r2SCAN+U predicts that Cr₃Gd₅O₁₂ [P-1] has a density ρ of 7.75 g cm⁻³ and a formation energy ΔE_cp relative to the most competing phases of 78 meV atom⁻¹.